Simulation summary

At the PET-OMAD-S (machine-learned potential) level, MgZnSi2N4 (P2_1) (+0.75% (001) biaxial strain) shows an atomic volume of 10.6 A^3/atom.